First-principles data

Na_i near the a-HfO2/a-InGaZn4O7 interface (1.0 Å into the amorphous InGaZn4O7 from interface 2, bonded to 6 O + 1 Zn at charge +1, Fermi level at the VBM of amorphous InGaZn4O7, against bcc Na) was studied in HISS (remark: one site in one model; includes a wider rearrangement of the stack; the defect moves or rebonds away from this site; a hybrid's energy for a metal is a doubtful reference; not checked against measurements), where its formation energy (charge +1) equals -3.79 eV. The removal of one surface atom as SiCl4(g) on initially bare Si(100), with buckled dimers (p(2×2)), after adsorbing 5.1 HCl per nm² (1.18 nm² cell) was studied in r²SCAN+rVV10 (remark: not checked against measurements; a rebuilt layer, which a real surface needn't reach; an upper bound), where its removal energy (at the easiest site found, with any ligands taken from the surface) equals 2.90 eV. Ga on Al's site next to Hf on Al's site in θ-Al2O3 [C2/m] (in its lowest form at each charge) was studied in r2SCAN (remark: not checked against measurements), where its lowest principal value of the elastic dipole (positive if it expands the crystal) (charge +1, Fermi level at the valence band top) equals 14.4 eV, its middle principal value of the elastic dipole (positive if it expands the crystal) (charge +1, Fermi level at the valence band top) equals 16.8 eV and its highest principal value of the elastic dipole (positive if it expands the crystal) (charge +1, Fermi level at the valence band top) equals 18.9 eV. Within PBEsol on r²SCAN geometries, the Fe_W defect in tungsten [Pm-3n] (energetically preferred site among the inequivalent ones) is found to have a magnetic moment of Fe of 1.33 μB. a lone Ti ad-atom on V(110) was studied in transition-state theory on RPBE with PBEsol's prefactor (remark: the same calculation in r2SCAN+rVV10 missed its lab check on barriers; the slab's magnetism may be an artefact; only a scale, as the barrier is under 3 kT), where its rate per path of hopping in the second easiest direction (250 °C) equals 2.5e+11 s⁻¹ and its rate per path of hopping in the second easiest direction (400 °C) equals 4.5e+11 s⁻¹. An O atom (neighbours In at 2.09 Å (which has 5 O), In at 2.13 Å (5 O), In at 2.22 Å (6 O), In at 2.60 Å (6 O)) in amorphous In-Ga-Zn oxide (In:Ga:Zn = 10:1:1) (defect-free, quenched sample 6, 1 eV broadening, energy scale calibrated to ZnO's measured peak) was studied in r²SCAN with half a core hole (remark: not checked against measurements; a learned potential made the glass), where its peak cross-section of the O K-edge absorption (1st of 3 peaks) equals 0.83 Mb, its peak cross-section of the O K-edge absorption (2nd of 3 peaks) equals 1.02 Mb and its peak cross-section of the O K-edge absorption (3rd of 3 peaks) equals 1.22 Mb. A surface F atom (bonded to Al, and to Si of the adsorbate; level with the adsorbate-free surface's top heavy atom) beside reacted SiH2Cl2 (split into ClH2Si (on Al and F) and Cl (on Al)) on (0001) surface of AlN with three fluorine atoms for every four outermost aluminum atoms (coverage = 1.00/nm2) was studied in r²SCAN ΔSCF on r²SCAN+rVV10 geometries (remark: its lab check passed, but had no case like this; the slab has an unscreened polarization field; the slab's own field lowers the top's lines by roughly 0.55 eV against the substrate's; other products may be lower), where its core-level F 1s binding energy (from the vacuum level of the adsorbate-free surface, calibrated to one measured line) equals 694.80 eV. crystalline InAlP2 (P-4m2) with 6.8×10²⁰ cm⁻³ of Zn impurities at 6.25% In-site occupancy (periodically doped ordered alloy, neutral impurities, r2SCAN cell parameters from before doping, excluding SOC) was studied in r2SCAN (remark: not checked against measurements), where its Fermi level below the valence band edge equals 0.203 eV and its Fermi level below the conduction band edge equals 2.116 eV. Within DD-PBE0 on HSE06 geometries, Ni on Ti's site in anatase TiO2 [I41/amd] (charge -1, spin 1/2, about D2d symmetry, nucleus: Ti with 6 O at 1.85 to 1.99 Å, 3.75 Å from the atom with the most spin, mean of 4 alike) (remark: not checked against measurements) is found to have a quadrupole coupling eQVzz/h of ⁴⁷Ti of -13.7 MHz. Within PBEsol, Ta randomly substituted for Zr in zirconium nitride [Fm-3m] (24% of Zr sites, equivalent to 12.0 per 100 total lattice sites) is found to have a density of states at the Fermi level of 0.35 states/(eV atom). The band of the C-O stretch of CO bonded to W (2 modes per cell) at the reacting site after the step W(CO)6 → W(CO)5* + CO* on bare Mo(110) (1.1 nm² cell) was studied in rev-vdW-DF2 (remark: such values missed their lab check in r2SCAN+rVV10; the product may have lower forms), where its harmonic wavenumber (intensity-weighted mean) equals 2031 cm-1. Within rev-vdW-DF2, the reaction Ti(N(CH3)2)2Cl2* → Ti(N(CH3)2)2Cl* + Cl* on Al-terminated γ-TiAl(110) precovered with 17.5 Al per nm² (slab cell with a surface area of 1.37 nm²) (remark: this method missed its lab check on clean surfaces' barriers) is found to have an activation barrier from the adsorbed reactant of 0.28 eV, an energy of the transition state relative to the gas-phase reactant of -1.32 eV and an energy of the transition state less that on the clean surface, both relative to the gas of 0.45 eV. A Zn atom (bonded to 4 O; 3.84 Å from the defect) at interstitial H (charge -1; as a hydroxyl; nearest metals Zn at 2.3 Å, Zn at 2.5 Å, Zn at 2.8 Å, Zn at 3.0 Å and Zn at 3.4 Å) in amorphous Ga-Zn oxide (Ga:Zn = 1:5) was studied in LAK on r²SCAN geometries (remark: such values missed their lab check; a learned potential made the glass; metals trap two of the electrons, and in HSE06 such forms are almost never as stable as charge +1; includes a lasting rearrangement of the glass), where its quadrupole coupling C_Q of ⁶⁷Zn equals 20.6 MHz. Ga-doped polar orthorhombic ZrO2 (Pca2₁) with Ga on 6.25% of cation sites and charge-compensating vacancies on 1.56% of O sites ((111) epitaxial film, biaxial strain of +1%, alloy modelled by one Zr30Ga2O63 SQS, spatially uniform switching by oxygen transit through the metal planes, via Pbcm) was studied in r²SCAN+rVV10 (remark: this method missed its lab check; real films switch at far lower fields), where its intrinsic coercive field from the path's steepest slope (forward) equals 14.5 MV/cm and its intrinsic coercive field from the path's steepest slope (backward) equals 13.8 MV/cm. Within HISS, interstitial hydrogen close to the interface between HfO2 and GaN(0001) (2.4 Å inside GaN from interface 2, where its N face (000-1) meets HfO2, charge +1 geometry bonded to 1 N, charge -1 geometry bonded to 3 Ga) (remark: one site in one model; its depth differs with its charge; the same calculation in HSE06 missed its lab check) is found to have an effective correlation energy U (charge 0) of -4.32 eV. GaP (F-43m) with Zn on 3.12% of the Ga sites (7.7×10²⁰ cm⁻³) (periodic array of neutral dopants, at the undoped r2SCAN lattice, site symmetry -43m) was studied in r2SCAN (remark: not checked against measurements), where its mean nearest-neighbor distance of Zn equals 2.348 Å, its displacement of Zn from the lattice site equals 0.00 Å and its mean nearest-neighbor distance of the replaced atom in the undoped host equals 2.361 Å.